Crystal	Symmetry	Case	Functional	Shortest Br–O bond length, q = +7 [angstrom]	off-center displacement of Br (charge state +7) [angstrom]	Shortest Br–O bond length, q = +5 [angstrom]	off-center displacement of Br (charge state +5) [angstrom]	Shortest Br–O bond length, q = +3 [angstrom]	off-center displacement of Br (charge state +3) [angstrom]
anatase TiO2	#141	Br atom occupying an O lattice site (Br(O))	DD-RSH-CAM	1.68	2.27	1.73	1.87	1.97	1.61